Cl-decorated V_N near the interface between Al₂O₃ and Al₀.₂₅Ga₀.₇₅N(0001), 1.5 Å into the Al₀.₂₅Ga₀.₇₅N from its (0001) gallium-face interface with Al₂O₃ (interface 1) | TASK (remark: one site in one model; a metastable level in HSE06; the same calculation in HSE06 missed its lab check) | transition level above valence band of Al0.25Ga0.75N (+2/+1): 3.16 eV | transition level above valence band of Al0.25Ga0.75N (+1/0): 3.01 eV